We ran r2SCAN on r2SCAN+rVV10 geometries on a Zr atom (in C4H14N3Zr; bonded to 3 N, and to 2 O of the surface) of the adsorbed product of the step O-Zr(NMe2)3* + NH3 → O-Zr(NH2)(NMe2)2* + HNMe2 (earlier: Zr(NMe2)4 binds at O-H and loses NMe2 as HNMe2) on α-cristobalite SiO2(101) slab with single (Q3) silanols at a coverage of 4.9 nm⁻² (areal coverage of 0.61 per square nanometer) (remark: the product may have lower forms) and found that its Bader charge of Zr (ground state) is 2.46 e, its Bader charge of Zr (with the core hole, counting its charge) is 2.41 e and its adsorbate's gain of Bader electrons with the core hole (which overstates the charge transfer) is 0.22.

We ran r²SCAN on a substitutional W impurity at the Hf site in monoclinic hafnium zirconate (HfZrO4) [Pc] (polar orthorhombic phase, Hf and Zr in alternate (001) planes, charge +2, atom: Zr with 7 O at 2.12 to 2.26 Å, 3.7 Å from the defect) and found that its Bader charge of Zr (ground state) is 2.69 e and its change in the Bader charge of Zr (from the perfect crystal) is 0.02 e.

We ran r2SCAN on r2SCAN+rVV10 geometries on a surface Zr atom (bonded to 6 O, and to O of the adsorbate; 1.7 Å below the adsorbate-free surface's top heavy atom) beside intact adsorbed EtOH on hydroxylated monoclinic ZrO2 (-111) facet with 4.5 μ-OH groups per nm² (areal coverage of 0.75 per square nanometer) (remark: a bond of the surface opens) and found that its Bader charge of Zr (ground state) is 2.65 e and its Bader charge of Zr (with the core hole, counting its charge) is 2.70 e.